When Pt3Sn4 [C2/m] is calculated with MS-PBEl, the density of states within about 0.2 eV of the Fermi energy is 0.310 states/eV per atom.
We ran LDA on a sheet of ZrSnS2Se2 [C2/m] (2 layers) and found that its density of states within about 0.2 eV of the Fermi energy is 0.240 states/eV per atom.